the (100) surface of non-polar orthorhombic (Pbcn) ZrO2 (bare, lowest termination found) was studied in r2SCAN+rVV10 (remark: not checked against measurements; the Pbcn crystal isn't quite a minimum), where its surface energy equals 2.12 J/m².
Within r2SCAN+rVV10, the (100)-oriented surface of orthorhombic Pca21 Hf$_{0.5}$Zr$_{0.5}$O$_{2}$ (polar axis c, with water at a chemical potential of -1.5 eV from a free molecule's energy at 0 K, lowest termination found) (remark: this method missed its lab check) is found to have a surface energy of 1.50 J/m².
Within r2SCAN+rVV10, the (001) surface of polar orthorhombic (Pca21) HfO2 (polar axis c, bare, lowest termination found, mean of both sides, with O²⁻ added on the polarization's positive face and O²⁻ taken off on its negative one) (remark: not checked against measurements) is found to have a surface energy of 2.35 J/m².